Simulation summary

At the DFT-r2SCAN level, TiAl6 (space group C2/m) shows a density of states within about 0.2 eV of the Fermi energy of 0.617 states/eV per atom.

At the optB88-vdW level, a neutral N interstitial in MnPdNi4 (space group F-43m) (24-atom cell) (remark: doubtful) shows a total spin magnetic moment of the cell of 18.66 μ_B.

According to DFT-HSE06, Y-site Lu in YMn2PN (space group Cmcm) (site fraction 1/6) (remark: doubtful: it includes the strain energy of another functional's geometry) has a substitutional energy of 0.34 eV.

At the r²SCAN+D3(BJ)-ATM level, Se-site S in Au3VSe4 (space group P-43m) (site fraction 1/16) shows a substitutional energy of -0.20 eV.

According to DFT-HSE06, W substituting for Nb (next to 4 C and 2 N) in Ti3NbC2N2 (space group Pm) (1 in 4) has a density of states within about 0.4 eV of the Fermi energy of 0.276 states/eV per atom.

At the DFT-r2SCAN level, a neutral Al vacancy in LaZnAl (space group C2/m) (periodic cell with 24 atoms) shows a density of states within about 0.4 eV of the Fermi energy of 0.580 states/eV per atom.

According to MGGAC, the (100) surface of Ba2MgB2S6 (space group C2/m) (5.0 Å film) has an EA of 1.59 eV.

At the DFT-PBEsol level, Ga substituting for Zn in Ca2Cu4ZnGe3 (space group P-4m2) (1 in 4) shows a density of states within about 0.4 eV of the Fermi energy of 0.387 states/eV per atom.